According to PBE0-D3(BJ)/SMD//B3LYP-D4, aqueous-phase acidic Si–F hydrolysis with H3O⁺ in a Si(SiH3)3–F cluster representing silicon after halogen etching (associative pathway, 4 additional explicit waters, etchant concentration 1 mol/L) (remark: this method missed its lab check; in ωB97M-V/SMD it lies below a neighboring minimum, so is no barrier from that side; probably too high, as the hydronium must stay beside the bond) has a free energy of the second transition state (Si–F bond breaking and hydrogen transfer) with respect to the isolated reactants at 25 °C of 65.5 kJ/mol.
According to HSE06 on r²SCAN geometries, one impact of a neutral 25 eV H atom on ML WSe2 (incidence along the surface normal, lateral distance 0.51 Å to an Se at the top and 1.48 Å to a W 1.7 Å below the top, slab temperature 0 K, at peak projectile force) (remark: not checked against measurements; the pseudopotentials make the closest collision's repulsion too low; one trajectory, not a mean) has a PE vs. resting slab + distant projectile of 23.59 eV.
According to harmonic transition-state theory on r²SCAN+rVV10//rev-vdW-DF2, Si3H8(ads) → SiH3SiHSiH3(ads) + H(ads) over Cl-precovered (7.2 per nm²) Ru/Si-terminated RuSi(110) of the CsCl type (0.97 nm² of surface per periodic cell) (remark: the same calculation in rev-vdW-DF2 missed its lab check on clean surfaces' barriers; the surface itself rearranges; the layer rearranges into a higher form than its reference, and a lower one may exist; an adsorbate has partly split; an adsorbed state may be short-lived; the barrier may be too high, as the path starts above the reactants' lowest state) has a log10 of the reverse reaction rate per site in s⁻¹ at unit coverages and 300 °C of 5.3.
According to LAK with a full core hole on r²SCAN geometries, an O atom (neighbours Ga at 1.85 Å (which has 5 O), Ga at 2.02 Å (5 O), In at 2.09 Å (6 O)) in amorphous In-Ga-Zn oxide (In:Ga:Zn = 2:3:1) (defect-free, quenched sample 2, 1 eV broadening, energy scale calibrated to ZnO's measured peak) (remark: such values missed their lab check; a learned potential made the glass) has an E_onset (O K-edge, σ = 0.25 Mb) of 531.70 eV, an O K-edge XAS centroid (528–548 eV) of 538.66 eV, a photon energy of the 1st of 4 absorption maxima at the oxygen K edge of 533.4 eV, an absorption peak position E_peak at the O K edge (peak 2 of 4) of 536.3 eV, a photon energy at the 3rd of 4 O K-edge absorption maxima of 540.2 eV and a position of the 4th of 4 absorption peaks at the O K edge of 543.1 eV.
At the HISS level, an As DB [one Al, one Ga, one In back-bonded] near the Al2O3/As-terminated In0.5Ga0.5As(001) interface (1.0 Å into the In0.5Ga0.5As from interface 2, the lower As-terminated (001) face of In0.5Ga0.5As against Al2O3, total charge 0, reaction: As-H + NH3 → As-NH2 + H2) (remark: one path at one site in one model; an end point may not be fully relaxed; not checked against measurements) shows an energy of the initial state with respect to a lone neutral passivated site and a free NH3 molecule of 0.18 eV.
At the PBEsol on HSE06 geometries level, Ca on Al's site next to a vacancy of O in α-Al2O3 (R-3c) (charge +2, spin 1/2, about C1 symmetry, nucleus: O with 3 Al at 1.89 to 2.02 Å and 1 Ca at 2.78 Å, with the most spin) shows an isotropic hyperfine interaction with the oxygen-17 nucleus of -25.6 MHz, a ¹⁷O anisotropic hfi parameter (A∥ − a)/2 of -84.2 MHz, an e²qQ/h for ¹⁷O of -8.10 MHz and a spin-up minus spin-down electron count in the atom's Voronoi cell of 0.553 electrons.
According to HSE06-D3(BJ)//r²SCAN+rVV10, the reaction Ga* + 3 iPrOH(g) → Ga vacancy holding 3 H + Ga(OiPr)3(g) at a top Ga atom (originally bonded to 3 O) on bare (010) surface of β-Ga2O3 (simulation cell with a 1.37 nm² cross-section parallel to the surface) (remark: r2SCAN+rVV10 missed its lab check on which materials etch; the surface is metastable, as it has a lower form) has a total reaction energy per atom removed of -2.00 eV.
According to DFT (PBEsol), the nonpolar orthorhombic Pbcn polymorph of HfO2 at cation fractions of 6.25% Al and 6.25% Nb (polar-phase (001) in-plane lattice, ε∥ = 0%, this phase in its lowest-energy epitaxial orientation, single quasirandom Hf28Al2Nb2O64 supercell) (remark: not checked against measurements) has a pseudocubic lattice parameter, shortest axis of 4.980 Å, a bpc (apc ≤ bpc ≤ cpc) of 5.230 Å and a largest pseudocubic lattice parameter of 5.573 Å.